DFT results

Formula  Space group  System  Functional  Volume [Å³ per atom]
Ir2S3  No. 60  -  r2SCAN+rVV10  15.7
V2O  C2/m  -  DFT (r2SCAN)  10.8
Cu6ZnSn  P-1  -  DFT (r2SCAN)  14.2
PtY2Se4  No. 14  -  r2SCAN+rVV10  24.0
Cu2GeO5  No. 6  -  DFT (r2SCAN)  11.2
YTe2  No. 129  ISPIN = 1  r2SCAN+rVV10  28.9
WCr2Be4B4  I4/mmm  no spin  DFT (r2SCAN)  8.1
Tm3Y13O24  P1  -  DFT (r2SCAN)  14.8